r2SCAN run on Ti2Pd2Cu (Cmcm), (010) surface finished: surface energy σ = 1.6 J m⁻²
r2SCAN run on MnFe4Ge6 (C2), (001) surface (remark: perhaps lowered by a distortion) finished: surface energy σ = 1.1 J m⁻²
r2SCAN+rVV10 run on NdTiBi3(100) slab (Pbcm) finished: surface energy σ = 1.1 J m⁻²
r2SCAN+rVV10 run on SiTeS (P21/c), (100) surface finished: surface energy σ = 0.1 J m⁻²